Simulation summary

According to PBEsol on rescaled r2SCAN geometries, the V_N–H complex in Ti₂CN (I4₁/amd) (H adjacent to 6 Ti) (remark: not checked against measurements) has a binding energy of interstitial hydrogen to the vacancy excluding ZPE (positive for attraction) of 2.11 eV and a H–vacancy binding energy (relative to interstitial H, positive for attraction, with r2SCAN ZPE correction) of 2.27 eV.
At the r²SCAN level, the V_Si–H complex in RuSi (Pm3̄m) (H with 2 Ru and 2 Si neighbors) (remark: not checked against measurements) shows a binding energy of interstitial hydrogen to the vacancy excluding ZPE (positive for attraction) of 1.23 eV and an Eb of interstitial H to the vacancy (with ZPE, Eb > 0 for attraction) of 1.28 eV.
According to PBEsol on rescaled r2SCAN geometries, the V_Zr–H complex in ZrSi₂ (Cmcm) (H with 1 Si and 1 Zr neighbors) (remark: not checked against measurements; it has a very soft mode at the vacancy, so its vibrations are rough) has a H–vacancy binding energy (relative to interstitial H, positive for attraction, with r2SCAN ZPE correction) of 0.45 eV.
According to PBEsol on rescaled r2SCAN geometries, the V_Al–H complex in ScAl (Pm3̄m) (H with 1 Al and 4 Sc neighbors) (remark: not checked against measurements) has a binding energy of interstitial hydrogen to the vacancy excluding ZPE (positive for attraction) of 0.61 eV and a H–vacancy binding energy (relative to interstitial H, positive for attraction, with r2SCAN ZPE correction) of 0.59 eV.